First-principles data

At the r2SCAN+rVV10 level, NaInSnTeSe6 in C2 shows an average volume per atom of 28 Å3/atom.
According to r²SCAN, the (100) surface of MgSn2S3 in Pnma has a surface formation energy of 0.2 J/m2.